Crystal  System  Functional  Remark  O 1s binding energy shift in the initial-state approximation, relative to the O mean in the pristine film [eV]  Initial-state O 1s core-level binding energy shift relative to the same atom in the defect-free structure [eV]
InGaZnO$_{4}$ in the amorphous phase  O atom (bonded to 1 In and 2 Ga; to 1 In, 2 Ga and 1 Zn without the defect; 2.51 Å from the defect) at an O vacancy (charge +2; the missing O was bonded to 2 In and 1 Ga; nearest metals In at 2.3 Å, Ga at 2.9 Å, In at 3.0 Å, Ga at 3.7 Å and Ga at 3.8 Å)  r2SCAN  not checked against measurements; a learned potential made the glass; without the cell's charged background, about 0.2 eV higher per unit of positive charge; with the core hole its sign may differ  0.58  0.04
amorphous In-Ga-O with In:Ga = 3:1  O atom (bonded to 4 In; 3.72 Å from the defect) at an O vacancy (charge +2; the missing O was bonded to 3 In and 1 Ga; nearest metals In at 2.2 Å, Ga at 2.3 Å, In at 2.3 Å, In at 2.8 Å and Ga at 3.1 Å)  r2SCAN  not checked against measurements; a learned potential made the glass; without the cell's charged background, about 0.2 eV higher per unit of positive charge; with the core hole its sign may differ  0.12  0.31